DFT results

the reaction BCl* → B* + Cl* on Rh(211) by RPBE//rev-vdW-DF2 → activation energy (Ea) relative to the adsorbed reactant state 0.24 eV
dissociation of adsorbed SiI2OH into SiIOH* and I* on Si-terminated t-WSi2(112) (tetragonal) by r2SCAN+rVV10//rev-vdW-DF2 (remark: the same calculation in rev-vdW-DF2 missed its lab check; the saddle has no imaginary mode on a rigid slab) → activation energy (Ea) relative to the adsorbed reactant state 0.03 eV
surface reaction CHCHCHC_ads → CHCHC_ads + CH_ads over Ru(0001) by optB88-vdW//rev-vdW-DF2 (remark: the same calculation in rev-vdW-DF2 missed its lab check) → activation energy (Ea) relative to the adsorbed reactant state 0.85 eV
reaction Ir(MeCp)(cod)* → Ir(MeCp)* + cod* on Ir(211), cod: 1,5-cyclooctadiene by rev-vdW-DF2 (remark: this method missed its lab check; DFT didn't follow the whole path; an earlier saddle may be higher) → activation energy (Ea) relative to the adsorbed reactant state 0.78 eV, saddle-point energy with respect to the gaseous reactant -3.58 eV
dissociation of Mo(NH2)F2* into MoF2* and NH2* on Mo/N-terminated β-Mo2N(001) by r2SCAN+rVV10//rev-vdW-DF2 (remark: the same calculation in rev-vdW-DF2 missed its lab check) → activation energy (Ea) relative to the adsorbed reactant state 0.88 eV
reaction N2H4* → 2 NH2* on Mo(110) precovered with 1.7 PhEt per nm², 1.75 nm² cell, PhEt: ethylbenzene by RPBE//rev-vdW-DF2 (remark: the search may have missed a lower arrangement of the layer) → activation energy (Ea) relative to the adsorbed reactant state 0.24 eV, reverse activation energy relative to the separately adsorbed products 2.91 eV
scission of surface-bound Ti(NH2)Cl3 into surface-bound TiCl3 and NH2 on the N/Ti termination of TiN(100) by r2SCAN+rVV10//rev-vdW-DF2 (remark: the same calculation in rev-vdW-DF2 missed its lab check) → activation energy (Ea) relative to the adsorbed reactant state 1.89 eV
the reaction PF3* → PF2* + F* on Si-terminated CoSi2(111) by rev-vdW-DF2 (remark: this method missed its lab check) → activation energy (Ea) relative to the adsorbed reactant state 0.97 eV, saddle-point energy with respect to the gaseous reactant -0.26 eV
*SiBrCl3 → *SiCl3 + *Br on Mo3Si(110) (Si-terminated) by r2SCAN+rVV10//rev-vdW-DF2 (remark: the same calculation in rev-vdW-DF2 missed its lab check; an adsorbed state has a lower form, perhaps behind a barrier; DFT didn't follow the whole path) → activation energy (Ea) relative to the adsorbed reactant state 0.28 eV
*CHC(O)CF2O → *CHC(O)CFO + *F over Cu(111) by optB88-vdW//rev-vdW-DF2 (remark: the same calculation in rev-vdW-DF2 missed its lab check) → activation energy (Ea) relative to the adsorbed reactant state 0.12 eV
*TaBr3 → *TaBr2 + *Br on Al3Ta(110) (Al-terminated) by optB88-vdW//rev-vdW-DF2 (remark: the same calculation in rev-vdW-DF2 missed its lab check) → activation energy (Ea) relative to the adsorbed reactant state 0.28 eV
N–O bond cleavage in adsorbed NO, leaving N* and O*, on TaSi2(10-12) with Si termination by r2SCAN+rVV10//rev-vdW-DF2 (remark: the same calculation in rev-vdW-DF2 missed its lab check; the surface itself rearranges) → activation energy (Ea) relative to the adsorbed reactant state 0.32 eV
reaction SiCl2OH* → SiCl2* + OH* on Mo/Si-terminated tetragonal MoSi2(110) by RPBE//rev-vdW-DF2 → activation energy (Ea) relative to the adsorbed reactant state 0.49 eV
the reaction RhCl3* → RhCl2* + Cl* on Si-terminated MnP-type RhSi(011) (axes b < a < c) precovered with 3.8 N(CH3)2 per nm², 1.58 nm² cell by rev-vdW-DF2 (remark: this method missed its lab check on clean surfaces' barriers; the layer rearranges into a higher form than its reference, and a lower one may exist; an adsorbed state may be short-lived; it may split as it lands) → activation energy (Ea) relative to the adsorbed reactant state 0.25 eV
scission of surface-bound Al(C2H5)Cl2 into surface-bound AlCl2 and C2H5 on the Al/Sc termination of Al3Sc(111) by r2SCAN+rVV10//rev-vdW-DF2 (remark: the same calculation in rev-vdW-DF2 missed its lab check) → activation energy (Ea) relative to the adsorbed reactant state 0.77 eV, saddle-point energy with respect to the gaseous reactant -1.09 eV
reaction Ti(CH3)Cp2* → TiCp2* + CH3* on Al-terminated Al3Ti(110) by RPBE//rev-vdW-DF2 (remark: only an estimate, as no saddle converged; the top lies below the separated reactants or products) → activation energy (Ea) relative to the adsorbed reactant state 0.06 eV
HCl* → Cl* + H* on W(110) by optB88-vdW//rev-vdW-DF2 (remark: the same calculation in rev-vdW-DF2 missed its lab check; the saddle is mainly another motion than the bond's breaking) → activation energy (Ea) relative to the adsorbed reactant state 0.01 eV, saddle-point energy with respect to the gaseous reactant -0.34 eV
*Ta(NH3)Br → *Ta(HBr)(NH2) on ε-TaN(10-11) (N-terminated) by optB88-vdW//rev-vdW-DF2 (remark: the same calculation in rev-vdW-DF2 missed its lab check) → activation energy (Ea) relative to the adsorbed reactant state 1.98 eV
the reaction CH3CHC* → CH2CHC* + H* on Si-terminated HfSi(210) (axes b < c < a) by optB88-vdW//rev-vdW-DF2 (remark: the same calculation in rev-vdW-DF2 missed its lab check) → activation energy (Ea) relative to the adsorbed reactant state 0.64 eV
reaction Al(dmap)I* → AlI* + dmap* on Al-terminated θ-CuAl2(001), dmap: 1-dimethylamino-2-propoxide by rev-vdW-DF2 (remark: this method missed its lab check; DFT didn't follow the whole path) → activation energy (Ea) relative to the adsorbed reactant state 1.19 eV
SiH3OCH(CH3)2* dissociation to CH3CH(CH3)O* and SiH3* on the silicon-terminated (021) surface of C49-phase TiSi2 (a < c < b setting) by rev-vdW-DF2 (remark: this method missed its lab check; DFT didn't follow the whole path) → activation energy (Ea) relative to the adsorbed reactant state 0.76 eV, saddle-point energy with respect to the gaseous reactant 0.16 eV
dissociation of adsorbed CH2 into adsorbed CH and an adsorbed H atom on Si-terminated PtSi(011) (axes b < a < c) by optB88-vdW//rev-vdW-DF2 (remark: the same calculation in rev-vdW-DF2 missed its lab check) → activation energy (Ea) relative to the adsorbed reactant state 1.85 eV
the reaction Ir(CO)* → Ir* + CO* on Si-terminated IrSi(011) (axes b < a < c) by optB88-vdW//rev-vdW-DF2 (remark: the same calculation in rev-vdW-DF2 missed its lab check) → activation energy (Ea) relative to the adsorbed reactant state 1.48 eV
Al(CH3)2ClF* → Al(CH3)2Cl* + F* on Al/Ir-terminated IrAl(110) by RPBE//rev-vdW-DF2 → activation energy (Ea) relative to the adsorbed reactant state 1.02 eV